Simulation summary

In4AlGaAs4Sb2 (space group P1); PET-OMAD-S (machine-learned potential); compression modulus: 52 GPa
SnPbTe2 (space group R-3m); HISS; calculated E_gap: 0.8 eV
HfTi₂InB (space group P4/mmm); PBEsol+DMFT; largest screened d-shell local moment in the paramagnetic phase: 0.199 Bohr magnetons; largest unscreened (instantaneous) d-shell local moment: 1.605 Bohr magnetons; m*/m_band: 1.194
Fr₂NaGaF₆ (space group Fm3̄m); r²SCAN+D4+SOC; volume: 17 Å3/atom
Ga₄NP₂Sb (space group P4̄m2); PBEsol+D3; near-Fermi-level density of states (DOS, window half-width ≈ 0.2 eV): 0.097 states/eV per atom
V₂Pd₅Pt (space group I4/mmm); SCAN; total magnetic moment per atom: 0.3 μB per atom
KIrTe₂ (space group P3̄m1); PET-OMAD-S (machine-learned potential); E_f: -0.5 eV atom⁻¹
Mo (space group Im3̄m), +0.8% isotropic strain within the (110) plane; HSE06; near-Fermi-level density of states (DOS, window half-width ≈ 0.2 eV): 0.446 states/eV per atom; average electron speed at the Fermi level: 9.547 10⁵ m/s